Computed values

crystal, system, method, remark, "log10 of the site-normalized net reaction rate in s⁻¹ at 150 °C, with competing channels neglected", "log10 of the site-normalized net reaction rate in s⁻¹ at 250 °C, with competing channels neglected", "log10 of the site-normalized net reaction rate in s⁻¹ at 350 °C, with competing channels neglected", "log10 of the site-normalized net reaction rate in s⁻¹ at 450 °C, with competing channels neglected"
a-HfO₂ with an OH site density of 6.7 sites/nm², "reaction SiMe3(NEt2) → SiMe3* + NEt2* (with one of the surface's OH pulled off it and onto the Si, so that the unit has no bond to the surface; SiMe3(NEt2) = (diethylamino)trimethylsilane), supercell area 1.19 nm², p_gas = 10 Pa", transition-state theory on optB88-vdW//r2SCAN+rVV10, "r2SCAN+rVV10 missed its lab check on sticking probabilities; a product has no bond to the surface, and might desorb; one patch of a glass that a learned potential made; the product can fall back, so it assumes a further step that takes 1 s; with estimated vibrations", -11.5, -11.6, -12.5, -13.2